compound & symmetry & system & method & remark & result \\
\hline
hafnium zirconate & No. 7 & point defect Rh_Hf, overall spin moment 1 μB when the defect charge is -2, 0 μB when it is -3, metastable arrangement when it is -2 & HISS & the host also self-traps holes; such values missed their lab check & emission FWHM at 0 K for hole capture in charge state -3 0.52 eV \\
magnesium monoxide & No. 225 & point defect Va_Mg, N↑ − N↓ equivalent to 2 μB at q = 0 and 1 μB at q = -1 & HISS & such values missed their lab check & emission FWHM at 0 K for electron capture in charge state 0 0.78 eV \\